Calculated properties

With r2SCAN+rVV10, we obtain for amorphous As40Ge11Te49 (remark: a learned potential made the glass; its conductivities tend to be high) a minimum thermal conductivity κ_min at room temperature from the Cahill model of 0.26 W m-1 K-1, a glass-limit thermal conductivity from Cahill's formula for T ≫ ΘD of 0.26 W m-1 K-1, a longitudinal elastic wave speed of 2.27 km s⁻¹ and a transverse sound velocity of 1.21 km s⁻¹.